First-principles data

| formula | space group | system | theory | remark | result |
|---|---|---|---|---|---|
| Ir2CoAl4(0001) | R-3m | 13.3 Å thick | HISS+SOC | - | density of states within about 0.2 eV of the Fermi energy 0.407 states/eV per atom |
| Sc3PtZn3Si2 | P-62m | (10-10) surface, 16.9 Å film | HSE12s | - | density of states within about 0.2 eV of the Fermi energy 0.271 states/eV per atom |
| Mg2Rh | Cmcm | - | HISS | - | density of states within about 0.2 eV of the Fermi energy 0.220 states/eV per atom |
| Ti2Pd | - | (101)-cut slab, thickness ≈ 12 Å | optPBE-vdW | - | density of states within about 0.2 eV of the Fermi energy 1.003 states/eV per atom |
| Ta2Rh3 | Fdd2 | - | OFR2 | - | density of states within about 0.2 eV of the Fermi energy 0.681 states/eV per atom |
| CrRh2(010) | Cmcm | 20.5 Å thick | PBEsol | - | density of states within about 0.2 eV of the Fermi energy 1.188 states/eV per atom |
| ordered Hf0.5Zr0.5Zn2 | - | (100)-cut slab, film thickness ca. 8 Å, Miller–Bravais indices {11-20} in the hexagonal parent, Hg substitution at the outermost Zn positions | PBEsol | - | density of states within about 0.2 eV of the Fermi energy 0.789 states/eV per atom |
| Nb2Cu3Al | P63/mmc | (10-10) surface, 4.3 Å film | HSE12s | doubtful | density of states within about 0.2 eV of the Fermi energy 0.293 states/eV per atom |
| Ca3InO | P63/mmc | (11-20) surface, 6.8 Å film | PBEsol | - | density of states within about 0.2 eV of the Fermi energy 0.664 states/eV per atom |
| tin arsenide | P63/mmc | - | r2SCAN-L | - | density of states within about 0.2 eV of the Fermi energy 0.250 states/eV per atom; Fermi velocity averaged over the Fermi surface 10.16 10⁵ m/s |
| V4AuSiC2(11-20) | P-6m2 | 4.4 Å thick | r2SCAN+SOC | - | density of states within about 0.2 eV of the Fermi energy 0.567 states/eV per atom |
| Sc4Cu2ZnAl(11-20) | R-3m | 11.6 Å thick | r2SCAN | - | density of states within about 0.2 eV of the Fermi energy 0.802 states/eV per atom |